Ba$_{2}$OTe (P4/nmm) by r²SCAN+rVV10 → calculated density 5.48 g/cm^3, energy above the lowest-energy combination of other phases -47 meV atom⁻¹, cohesive energy (E$_{coh}$) 4.97 eV atom⁻¹
Ac$_{6}$GeTe$_{5}$ (P$\bar{3}$m1), (01$\bar{1}$4) facet by r²SCAN → r2SCAN-calculated energy of nondissociative adsorption of H$_{2}$ -0.13 eV
TiVO4 (Pma2), (110) surface by r²SCAN → vacuum work function 5.34 eV
In10Ga4Se21 (P31c) by HSE → calculated band-gap energy 1.34 eV
I$_{6}$PbZr (P$\bar{3}$1c) by r²SCAN+rVV10 → bulk modulus 12 GPa
Al$_{11}$As$_{27}$Cd$_{8}$Sn$_{8}$ (I$\bar{4}$m2) by r²SCAN+rVV10 → magnetic moment per atom 0.00 μB per atom
Ge$_{2}$MgNi$_{2}$ (P$\bar{3}$m1) by HSE → ΔE$_{f}$ -0.33 eV atom⁻¹
Al$_{2}$Na$_{2}$Pt (R$\bar{3}$m) by r²SCAN → magnetic moment per atom 0.00 μB per atom